## Al4 Ni2 Si1 Zr1 (I4/mmm), (001) surface plane, no spin
r2SCAN+rVV10 results
surface energy per unit area: 1.83 J/m2

## Mg4P6N12Te (P63mc), (11-20) surface
r2SCAN results
remark: may be polar
surface energy per unit area: 1.23 J/m2

## half-Heusler LiAuSb, (310) surface plane
r2SCAN results
surface energy per unit area: 0.34 J/m2

## Ta5Nb3O12 (R3), (10-11) surface
r2SCAN results
surface energy per unit area: 1.09 J/m2